{"formula": "isolated Ir adatom at a close-packed step edge of Cu(100)", "xc": "r2SCAN+rVV10", "remark": "this method missed its lab check on metal adatoms; the adatom is metastable, as it's lower once it enters or rearranges the surface", "E_ads(step foot) relative to the gas-phase atom (negative = exothermic) [eV]": -5.709}